First-principles data

With PBE, we obtain for 2H-aluminium nitride (under 12 GPa) a calculated direct band gap of 4.470 eV. Measurements on AlN (2H, P63mc) at ambient pressure find a band gap of 6.2 eV (direct).
With PBEsol, we obtain for ordered CdS0.25Se0.75 [R3m, No. 160] a calculated direct band gap of 0.510 eV.
With B3LYP, we obtain for La2ScGaO6 [Fm-3m] a calculated direct band gap of 5.008 eV.
Calculations on ZnCd4MgS6 [P3m1, No. 156] with GLLB-SC yield a calculated direct band gap of 2.748 eV.
With PBEsol, we obtain for YSc3B2N6 [Cm, No. 8] (-3% (100) biaxial strain) a calculated direct band gap of 2.138 eV.
With HSE06@PBE, we obtain for ordered AlP0.5As0.5 [R3m, No. 160] (under 4 GPa) a calculated direct band gap of 2.977 eV.
With GW (G₀W₀@PBE), we obtain for Al2YScN4 [Pm, No. 6] a calculated direct band gap of 3.595 eV.
With HSE06@PBE, we obtain for beta-tritin tetranitride a calculated direct band gap of 1.298 eV. When Sn3N4 (γ, spinel, Fd-3m) is measured, the band gap is 1.55 eV.